Simulation summary

Formula, Symmetry, Method, Eu spin magnetic moment m_s [Bohr magnetons]
EuCdGeS4, "Ama2, No. 40", BEEF-vdW, 6.86